Calculated properties

With revTPSS, we obtain for N on the O site (N_O) (site 5 of 5) in MgZrTiO5 (Cmc2_1, no. 36) (10% N doping) a total spin moment per cell of 1 μB and a largest local magnetic moment (spin contribution) of 0.542 μB.
Calculations on Ga substituting for Cr in rock-salt CrN (Fm-3m) (1 in 16) with MS1 (remark: not the ground state; doubtful) yield a total spin moment per cell of 43.05 μB.
Calculations on vanadium on the W site in BaWO4 (C2/c, no. 15) (1 out of 4) with DFT (LDA) yield a total spin moment per cell of 1 μB and a largest local magnetic moment (spin contribution) of 0.244 μB.
Calculations on N substituting for O in UO2 (Fm-3m) (1 in 16) with hybrid DFT (HSE06) yield a total spin moment per cell of 15 μB and a largest local magnetic moment (spin contribution) of 1.643 μB.
Calculations on CsFeI4 (P1, no. 1) with DFT (r2SCAN) yield a total spin moment per cell of 20 μB and a largest local magnetic moment (spin contribution) of 3.687 μB.
With DFT (r2SCAN), we obtain for Fe on the Si site (Fe_Si) (site 1 of 3) in orthorhombic BaSi2 (1 out of 32) a total spin moment per cell of 4 μB and a largest local magnetic moment (spin contribution) of 2.981 μB.
With DFT (PBEsol), we obtain for vanadium on the Ti site in Ti3Nb2Ge3 (P6_3/mcm, no. 193) (1 out of 12) (remark: doubtful) a total spin moment per cell of 0.816 μB.
With Hartree-Fock, we obtain for H on the O site (H_O) (5-fold site) in Rb2Sb2Al2O7 (P-3m1, no. 164) (1 out of 14) a total spin moment per cell of 1 μB and a largest local magnetic moment (spin contribution) of 0.615 μB.